DFT results

Q: What does r2SCAN give for Y4RhIn3 in P4/mmm, tetragonal?
A: The bulk modulus is 70 GPa.

Task: estimate the r2SCAN result for Ni19Si12 in C2.
Answer: electrons per atom (filled shells, Ni 3d) 8.9, band centre from the Fermi level (filled shells, Ni 3d) -2.58 eV, electrons per atom (filled shells, Si 3p) 3.0 and band centre from the Fermi level (filled shells, Si 3p) -4.66 eV